Computed values

r²SCAN+rVV10 run on α-cristobalite SiO2(101) slab bearing 4.9 single silanols (≡Si-OH) per square nanometer of surface, band of the antisymmetric N-C stretch of CH3 bonded to N (3 modes per cell) at the reacting site after the step B-O-H* + Hf(NMe2)4 → B-O-Hf(NMe2)3* + HNMe2 (earlier: BCl3 binds at O-H and loses Cl as HCl, then H2O replaces the grafted group's Cl with OH, releasing HCl (twice)), cell area 1.6 nm² (remark: such values missed their lab check in r2SCAN+rVV10; the product may have lower forms) finished: harmonic wave number of the lowest-energy mode in the band = 1156 cm-1, highest harmonic frequency in the band = 1168 cm-1